- Sb3AsO6 (P-1), (010) surface, against: water: band alignment (HSE06, as a correction to r2SCAN+rVV10) margin for making hydrogen at pH 7 by HSE06 0.97 eV, margin for making oxygen at pH 7 by HSE06 1.00 eV, limiting margin for splitting neutral water by HSE06 0.97 eV
- BeCu2SiS4 (I-4), (112) slab, against: water: band alignment (HSE06, as a correction to r2SCAN+rVV10) (remark: from the mean of two faces 0.9 eV apart; a learned potential puts a cut that couldn't be used 0.11 J/m² lower) margin for making hydrogen at pH 7 by HSE06 -0.05 eV, margin for making oxygen at pH 7 by HSE06 1.81 eV, limiting margin for splitting neutral water by HSE06 at the most stable face -0.05 eV
- GeSi15C16 (Pm), (010) slab: band alignment (HSE06, as a correction to r2SCAN+rVV10) margin for making hydrogen at pH 7 by HSE06 0.80 eV, margin for making oxygen at pH 7 by HSE06 0.95 eV, limiting margin for splitting neutral water by HSE06 at the most stable face 0.80 eV
- lithium gallium ditelluride (LiGaTe2) (P-4m2), (112) slab: band alignment (HSE06, as a correction to r2SCAN+rVV10) (remark: about 1.6 eV more on a face of like energy) margin for making hydrogen at pH 7 by HSE06 -0.24 eV
- ZnBeAsI (Pna2_1), (010) slab, against: water: band alignment (HSE06, as a correction to r2SCAN+rVV10) margin for making hydrogen at pH 7 by HSE06 1.16 eV, margin for making oxygen at pH 7 by HSE06 0.60 eV, limiting margin for splitting neutral water by HSE06 at the most stable face 0.60 eV
- CdMg4S5 (I4/m), (310) slab, atoms: as cut, against: water: band alignment (HSE06, as a correction to r2SCAN+rVV10) margin for making hydrogen at pH 7 by HSE06 1.93 eV, margin for making oxygen at pH 7 by HSE06 -0.07 eV, limiting margin for splitting neutral water by HSE06 -0.07 eV
- MoW3S8 (P-6m2), (0001) slab: band alignment (HSE06, as a correction to r2SCAN+rVV10) margin for making hydrogen at pH 7 by HSE06 -0.04 eV, margin for making oxygen at pH 7 by HSE06 0.06 eV, limiting margin for splitting neutral water by HSE06 at the most stable face -0.04 eV
- T2-Al2MgC2 (P-3m1), (11-20) slab, against: water: band alignment (HSE06, as a correction to r2SCAN+rVV10) margin for making hydrogen at pH 7 by HSE06 1.62 eV, margin for making oxygen at pH 7 by HSE06 -0.33 eV, limiting margin for splitting neutral water by HSE06 -0.33 eV
- Li2CdGeS4 (Pmn21), (010) surface, against: water: band alignment (HSE06, as a correction to r2SCAN+rVV10) margin for making hydrogen at pH 7 by HSE06 0.86 eV, margin for making oxygen at pH 7 by HSE06 1.42 eV, limiting margin for splitting neutral water by HSE06 at the most stable face 0.86 eV
- Mo3Se2S20 (P1), (0001) slab, against: water: band alignment (HSE06, as a correction to r2SCAN+rVV10) margin for making hydrogen at pH 7 by HSE06 -0.07 eV, margin for making oxygen at pH 7 by HSE06 1.01 eV, limiting margin for splitting neutral water by HSE06 -0.07 eV
- silver metaniobate (AgNbO3) (R-3), (0001) slab, against: water: band alignment (HSE06, as a correction to r2SCAN+rVV10) margin for making hydrogen at pH 7 by HSE06 1.65 eV, margin for making oxygen at pH 7 by HSE06 0.98 eV, limiting margin for splitting neutral water by HSE06 at the most stable face 0.98 eV
- TaCu2LiS4 (P-42m), (001) slab, against: water: band alignment (HSE06, as a correction to r2SCAN+rVV10) margin for making hydrogen at pH 7 by HSE06 2.44 eV, margin for making oxygen at pH 7 by HSE06 -0.80 eV, limiting margin for splitting neutral water by HSE06 at the most stable face -0.80 eV